compound  symmetry  system  method  volume [Å³ per atom]
InMnGaF$_{6}$  P312, no. 149  -3% biaxial strain in the (0001) plane  DFT-HSE06  16.7